Simulation summary

1. gamma-cuprous iodide (F-43m): DFT-HSE06 calculated energy band gap 2.67 eV; vs expt.: band gap 3.0 eV
2. RbBr2F (P6_3/mmc): DD-r²SCANH with spin-orbit coupling calculated energy band gap 4.76 eV
3. Y2O5Se (P2_1/m): DFT-HSE06 calculated energy band gap 5.66 eV
4. AlGaCdTe4 (I-4): HSE06+D3 calculated energy band gap 1.66 eV
5. α-quartz-type gallium orthoarsenate (P3_121): r²SCAN+rVV10 calculated energy band gap 4.10 eV
6. CdLi2Cl4 (Cmmm): an optimally tuned hybrid with spin-orbit coupling calculated energy band gap 7.24 eV
7. Zn5LiSiP9 (Pnma): DFT-HSE06 calculated energy band gap 0.71 eV
8. BiNbTa2 (P4/nmm): r²SCAN+rVV10 calculated energy band gap 0.00 eV
9. NaTaO3 (sodium tantalum oxide) (R-3): DFT-HSE06 calculated energy band gap 6.34 eV; vs expt.: NaTaO3 (perovskite, Pnma): band gap 4.0 eV (powder, solid-state synthesis at 850 °C)
10. SnLa2Sb3 (P-4m2): r²SCAN+rVV10 calculated energy band gap 0.00 eV
11. AcBi2O4I (P4/mmm): DFT-HSE06 calculated energy band gap 1.95 eV
12. ReO3Br (Pmn2_1): DFT-HSE06 calculated energy band gap 2.03 eV